Calculated properties

formula; symmetry; system; theory; remark; result
Ca2RuSi2; C2/m; (010) surface, 4.3 Å film; r2SCAN; -; "mean NN distance 2.533 angstrom; slab thickness between the outermost nuclei 3.151 angstrom; minimum interatomic distance 2.247 angstrom"
ReCs2FBr5 (100); #107; 11.2-Å-thick slab; HSE06; not the ground state; "mean NN distance 2.646 angstrom; slab thickness between the outermost nuclei 11.01 angstrom; minimum interatomic distance 1.934 angstrom"
Fe-Ni compound Fe2Ni5; #15; (110) surface, 8.0-Å-thick slab; r2SCAN; -; "mean NN distance 2.400 angstrom; slab thickness between the outermost nuclei 7.387 angstrom; minimum interatomic distance 2.318 angstrom"
W-Mo compound W5Mo; #123; (110) surface, 8.9-Å-thick slab; r2SCAN; -; "mean NN distance 2.673 angstrom; slab thickness between the outermost nuclei 6.620 angstrom; minimum interatomic distance 2.655 angstrom"
In3NP2 (110); #36; 7.7-Å-thick slab; r2SCAN; -; "mean NN distance 2.243 angstrom; slab thickness between the outermost nuclei 6.780 angstrom; minimum interatomic distance 2.050 angstrom"
Ta5Pt; Cmmm; (010) surface, 6.7 Å film; r2SCAN; -; "mean NN distance 2.759 angstrom; slab thickness between the outermost nuclei 4.408 angstrom; minimum interatomic distance 2.750 angstrom"
ZrS2IBr; #2; two-dimensional structure, thickness of 2 layers; HSE06+D3; -; "mean NN distance 2.465 angstrom; out-of-plane distance between the outermost atoms 10.82 angstrom; average interlayer spacing 6.875 angstrom"
AuCu3-type Al3U (111); -; 4.9-Å-thick slab; PBEsol; not the ground state; "mean NN distance 2.743 angstrom; slab thickness between the outermost nuclei 2.642 angstrom; minimum interatomic distance 2.709 angstrom"
Sb2S3; #2; two-dimensional structure, thickness of 2 layers; r2SCAN+D3(BJ); -; "mean NN distance 2.450 angstrom; out-of-plane distance between the outermost atoms 7.820 angstrom; average interlayer spacing 5.138 angstrom"
Co-Zn-Sn compound CoZnSn; -; film with its surfaces parallel to the (100) planes, ~10 Å thick, indexed on the ordered crystal's axes, outermost Co replaced by Cu; PBEsol; -; "mean NN distance 2.474 angstrom; out-of-plane distance between the outermost atoms 8.771 angstrom; nearest-neighbour separation between a substitutional atom and the host film 2.492 angstrom"
tantalum selenide Ta2Se3; #11; (110) surface, 11.9-Å-thick slab; r2SCAN; -; "mean NN distance 2.504 angstrom; slab thickness between the outermost nuclei 11.07 angstrom; minimum interatomic distance 2.387 angstrom"
La-Ru compound LaRu; #194; (11-20) surface, 9.7-Å-thick slab; r2SCAN; -; "mean NN distance 2.661 angstrom; slab thickness between the outermost nuclei 7.394 angstrom; minimum interatomic distance 2.422 angstrom"
ScCuSnSe2Te; Cmcm; (110) surface, 11.3 Å film; r2SCAN; -; "mean NN distance 2.538 angstrom; slab thickness between the outermost nuclei 10.85 angstrom; minimum interatomic distance 2.326 angstrom"
lanthanum tin oxide LaSnO; -; film with its surfaces parallel to the (100) planes, ~10 Å thick, indexed on the ordered crystal's axes, outermost La replaced by Lu; PBEsol; -; "mean NN distance 2.465 angstrom; out-of-plane distance between the outermost atoms 7.957 angstrom; nearest-neighbour separation between a substitutional atom and the host film 2.079 angstrom"
Pd-Au-Zn compound PdAu2Zn6; #12; (001) surface, 7.8-Å-thick slab; r2SCAN; -; "mean NN distance 2.579 angstrom; slab thickness between the outermost nuclei 6.219 angstrom; minimum interatomic distance 2.521 angstrom"
Fe-Al compound FeAl3; #136; (001) surface, 15.7-Å-thick slab; r2SCAN; -; "mean NN distance 2.335 angstrom; slab thickness between the outermost nuclei 15.10 angstrom; minimum interatomic distance 2.298 angstrom"
niobium iron boride NbFe4B2; -; film with its surfaces parallel to the (100) planes, ~8 Å thick, indexed on the ordered crystal's axes, outermost Fe replaced by Ru; PBEsol; -; "mean NN distance 2.059 angstrom; out-of-plane distance between the outermost atoms 7.096 angstrom; nearest-neighbour separation between a substitutional atom and the host film 2.066 angstrom"
Tl3ClBr2; Immm; (100) surface, 11.5 Å film; HSE06; -; "mean NN distance 3.184 angstrom; slab thickness between the outermost nuclei 9.274 angstrom; minimum interatomic distance 3.056 angstrom"
Hg2CuBS4 (100); #82; 5.4-Å-thick slab; r2SCAN; -; "mean NN distance 2.104 angstrom; slab thickness between the outermost nuclei 7.301 angstrom; minimum interatomic distance 1.858 angstrom"
ordered Hg0.6Zn0.4Te (100); #44; 4.5-Å-thick slab; HSE06; -; "mean NN distance 2.644 angstrom; slab thickness between the outermost nuclei 2.981 angstrom; minimum interatomic distance 2.579 angstrom"
samarium ruthenium germanide SmRu2Ge2; #139; (100) surface, 4.2-Å-thick slab; PBEsol; doubtful; "mean NN distance 2.557 angstrom; slab thickness between the outermost nuclei 2.817 angstrom; minimum interatomic distance 2.490 angstrom"
Ba-Cu-In compound BaCu2In; #166; (11-20) surface, 4.5-Å-thick slab; r2SCAN; -; "mean NN distance 2.681 angstrom; slab thickness between the outermost nuclei 2.666 angstrom; minimum interatomic distance 2.452 angstrom"
Ir-Al compound IrAl3; #136; (100) surface, 9.8-Å-thick slab; r2SCAN; -; "mean NN distance 2.448 angstrom; slab thickness between the outermost nuclei 8.257 angstrom; minimum interatomic distance 2.372 angstrom"
Sr4BiBr5; C2/m; (100) surface, 9.2 Å film; HSE06; -; "mean NN distance 3.140 angstrom; slab thickness between the outermost nuclei 6.477 angstrom; minimum interatomic distance 3.084 angstrom"